the gas-phase reaction Si(vinyl)F3 → SiHF3 + C2H2
functional: ωB97M-V//PBE0-D3(BJ)
remark: not checked against measurements
ΔH(298 K) of reaction: 190.4 kJ mol⁻¹
free energy change ΔG for the reaction at 298 K, 1 bar: 150 kJ mol⁻¹
free energy change ΔG for the reaction at 500 K, 1 bar: 121 kJ mol⁻¹
free energy change ΔG for the reaction at 700 K, 1 bar: 93 kJ mol⁻¹

the gas-phase reaction Ru(dmbd)(CO)2 + cyclo[NHSiH2NHSiH2] → RuH(cyclo[NSiH2NHSiH2])(dmbd)(CO)2, second reactant: a molecular model of a silazane ring of two Si; surface modeled: silicon nitride; dmbd: 2,3-dimethylbutadiene
functional: r²SCAN-D4//ωB97X-D3(BJ)
remark: not checked against measurements; the pair has a much lower bound form, so the molecule may stay on the site instead; a structure keeps a stray imaginary mode
molar reaction enthalpy ΔrH at T = 298 K: -0.5 kJ mol⁻¹

gas-phase reaction ScCp3 + H2O → ScCp2(OH) + CpH
functional: ωB97M-V//PBE0-D3(BJ)
remark: not checked against measurements
ΔH(298 K) of reaction: -35.0 kJ mol⁻¹
free energy change ΔG for the reaction at 298 K, 1 bar: -53 kJ mol⁻¹
free energy change ΔG for the reaction at 500 K, 1 bar: -65 kJ mol⁻¹
free energy change ΔG for the reaction at 700 K, 1 bar: -76 kJ mol⁻¹

the gas-phase abstraction Al(CH3)2Cl + SiH3 → Al(CH3)2 + SiH3Cl
functional: r²SCAN-D4//ωB97X-D3(BJ)
molar reaction enthalpy ΔrH at T = 298 K: 63.0 kJ mol⁻¹

gas-phase reaction CH3CH(CH3)NCCHNC(CH3)CH3 → CH3C(CH3)NCHCNH + CH3CHCH2
functional: rev-vdW-DF2//PBE0-D3(BJ)
remark: not checked against measurements
enthalpy change for the reaction at 298 K: 85.7 kJ mol⁻¹

gas-phase reaction MoI3 → MoI2 + I
functional: r²SCAN+rVV10//PBE0-D3(BJ)
remark: not checked against measurements
enthalpy change for the reaction at 298 K: 259.2 kJ mol⁻¹

gas-phase reaction W(NMe2)5 → WH(NMe2)4 + MeN=CH2
functional: PBE0-D3(BJ)
remark: not checked against measurements
ΔH(298 K) of reaction: 135.2 kJ mol⁻¹
entropy change of the reaction at 298 K and 1 bar: 189 J/(mol K)

gas-phase reaction TaCl4(NHEt) → TaCl4(NH2) + C2H4
functional: PBE0-D3(BJ)
remark: not checked against measurements
ΔH(298 K) of reaction: 88.0 kJ mol⁻¹
entropy change of the reaction at 298 K and 1 bar: 151 J/(mol K)